DFT results

At the GGA-PBE level, Co3NiSi4 (R3) (+3% biaxial strain in the (0001) plane, other dimensions held) (remark: doubtful) shows an energy relative to the unstrained cell of 27.67 meV/atom.

According to r²SCAN, orthorhombic BaI2 (Pnma) has a lowest optical phonon at the zone centre (negative if imaginary) of 24.30 cm⁻¹.

According to PBEsol+D3(BJ), rhombohedral ordered GaTe0.5Se0.5 (#160) (at a pressure of 3 GPa) (remark: without LO-TO splitting) has a highest zone-center phonon frequency of 316 cm-1.

At the SevenNet-0 (machine-learned potential) level, Ca2InTaO6 (P4/mmm) shows a formation energy of -2.53 eV/atom.

At the GGA-PBEsol level, tetragonal Mn1 Ni2 Sb1 (#123) (P4/mmm ordering, 33% unlike pairs) shows a net magnetic moment of 0.97 μB/atom. Experimentally, Mn1 Ni2 Sb1 (Fm-3m) has a saturation moment per atom of 0.825 μB.

According to PW91, an ultrathin sheet of Cr1 Pb1 Te3 has a calculated band gap of 0.00 eV.

According to MEAM (force field), orthorhombic Co5 Fe3 (#38) (-2.4% equibiaxial strain in (001)) has a volume of 11.1 Å³/atom.

At the GGA-PBE level, orthorhombic As1 Ni2 Si1 (#31) (same cell size and shape as Ni2GaAs) (remark: doubtful) shows a density of states at the Fermi level of 0.464 states/eV per atom.

At the GGA-PBEsol level, HfVTi2O8 (Cmm2) shows a largest spin moment on one atom of 0.882 μB.

According to PET-OMat-S (machine-learned potential), monoclinic C1 Nb1 Ta1 (#10) (+0.5% equibiaxial strain in (001)) has an energy relative to the unstrained cell of 0.882 meV/atom and a mean in-plane stress, positive in tension of 2.021 GPa.

At the r²SCAN level, cubic Si2 Sn1 (#225) shows a volume of 23.1 Å³/atom.

According to LDA, tetragonal Ca1 O6 Pb1 Ti2 (#99) (uniaxial [110] strain of -1.2%) has an energy relative to the unstrained cell of 1.317 meV/atom and a uniaxial stress, positive in tension of -2.924 GPa.

At the RPBE level, hexagonal N7 Nb6 Ta1 (#187) shows a calculated band gap of 0.00 eV.

At the r²SCAN level, tetragonal Al7 Cu2 Ru5 (#123) (+0.8% equibiaxial strain in (001)) shows a volume of 13.3 Å³/atom.

According to GGA-PBE, cubic F6 Na1 Sb1 (#225) (uniaxial [110] strain of -0.8%) has a mean electron effective mass of 0.91 m_e.

At the LDA level, rhombohedral Ni1 Ru1 (#166) (+0.8% equibiaxial strain in (0001)) shows a volume of 11.9 Å³/atom.

According to GGA-PBEsol, trigonal Bi1 Nb2 S4 Sb1 (#164) (-0.5% equibiaxial strain in (0001)) has a density of states within about 0.2 eV of the Fermi level of 0.248 states/eV per atom.

According to GGA-PBEsol, In3AlPAs3 (P3m1) has a volume of 26.1 Å³/atom.

At the r²SCAN level, monoclinic Hf1 O8 Sn1 Zn4 (#10) (same cell size and shape as Cd4HfSnO8) shows a mean electron effective mass of 0.24 m_e.

At the PET-OMat-S (machine-learned potential) level, orthorhombic Ga1 Li1 S1 Te1 (#39) (remark: without LO-TO splitting) shows a highest zone-center phonon frequency of 362 cm-1.

According to GGA-PBEsol, orthorhombic Nb1 O5 Ta1 (#26) (ε = -4.5% along [100], all other strain components zero) has a hole mass (harmonic mean over directions) of 1.617 m_e, an energy relative to the unstrained cell of 28.22 meV/atom and a uniaxial stress, positive in tension of -15.46 GPa.

At the GGA-PBE level, HfZrSi2O8 (I-4m2) shows a mean electron effective mass of 1.89 m_e.

At the GGA-PBE level, rhombohedral Mn2 O1 Se1 (#166) (at a pressure of 10 GPa) shows a net magnetic moment of 1.91 μB/atom.

According to r²SCAN, monoclinic C5 Ge3 Si8 (#8) (uniaxial [001] strain of -2.4%) has a lattice constant a of 22.90 Å, a lattice constant b of 3.360 Å, a lattice constant c of 5.810 Å, a density of 3.854 g/cm³, a mean distance to the nearest neighbour of 1.983 Å and a shortest distance from Ge to its first shell of neighbours of 2.231 Å.